1. trigonal Rb$_{3}$YSb$_{2}$O$_{6}$ (P$\bar{3}$m1): r²SCAN effective mass of electrons 0.96 m₀
2. Mg14NbCu (P-6m2): r²SCAN mean atoms-in-molecules (AIM) charge on Mg 0.65 e, mean atoms-in-molecules (AIM) charge on Nb -6.53 e, mean atoms-in-molecules (AIM) charge on Cu -2.54 e
3. monoclinic CsK$_{4}$ReO$_{6}$ (C2/m): r²SCAN per-atom electron population of the occupied O(2p) states 5.0, mean energy of the filled oxygen 2p states measured from the valence band edge -1.60 eV
4. triclinic C$_{19}$H$_{12}$BrN$_{3}$O$_{2}$ (P$\bar{1}$): r2SCAN+rVV10 effective electron mass at 6° to the a direction 20 m₀
5. Cu3Au8Ga2 (P2/m): r²SCAN real part of the dielectric function at 633 nm -17, imaginary part of the dielectric constant at a wavelength of 633 nm 7.5
6. LiWBr6 (C2/m): r2SCAN+U+rVV10 DOS effective mass m*$_{DOS}$ (holes) 7.3 m₀, effective density of states in the valence band at 300 K 5e+20 cm^-3, energy separation to the next valence band of the same spin 0.06 eV
7. Mn4(PO4)3 (Cc): r2SCAN+U ratio of bulk modulus to shear modulus 3.09, longitudinal acoustic velocity 6.37 km s⁻¹, shear wave velocity 3.03 km s⁻¹, average acoustic velocity 3.41 km s⁻¹, Debye temperature θ$_{D}$ 445 K, κ$_{L}$,min 1.3 W/m·K
8. orthorhombic TiNb$_{3}$Mo$_{4}$ (Pmmm): r²SCAN absorption cross section per unit volume of a small sphere in water from 400 to 700 nm 12 μm²/μm³, absorption cross section per unit volume of a small sphere in water from 700 to 1350 nm 3.7 μm²/μm³